Simulation summary

Task: estimate the transition-state theory on r2SCAN+rVV10 (no better than guessing on published processes) result for the initial uptake of HfCl4 after the inhibitor ethanol (100 Pa; a layer with a one-molecule gap in each cell wherever it stays) on bare Cu(111) versus amorphous TiO2 with 4.1 OH per nm² (precursor at 10 Pa) (remark: this method missed its lab check on sticking probabilities; first steps on ideal surfaces, not a film's selectivity; one patch of a glass that a learned potential made; the limits are for a further step that takes 1 s or no time; this approach missed its lab check on selectivity; uptake on TiO2 is rough).
Answer: lower bound on the uptake rate on Cu(111) relative to that on TiO2 at 150 °C, as log10 -3.0 and upper estimate of log10 of the uptake rate on Cu(111) relative to TiO2 at 150 °C 0.0